Crystal & System & Functional & Remark & Bond length W-O [Å] & Shortest bond length W-W [Å] & Longest bond length W-W [Å] & Bond length W-O (to the adsorbate) [Å] \\
\hline
W(110)-(2×1)-O (θ = 1/2, 3-fold hollow sites) & surface W atom (bonded to O and 10 W, and to O of the adsorbate; 1.2 Å below the adsorbate-free surface's top heavy atom; one of 2 alike) beside reacted HCOOH (split into CH2O (on W) and O (on W)), adsorbed at a surface density of 0.88 × 10¹⁴ per cm² & r2SCAN+rVV10 & other products may be lower & 2.05 & 2.66 & 3.17 & 2.00 \\